In6Te2SeS12 (#87); LDA (remark: doubtful: it includes the strain energy of another functional's geometry); mixing energy relative to In2TeS4 and In2SeS4 in the I4/m structure 1.699 meV/atom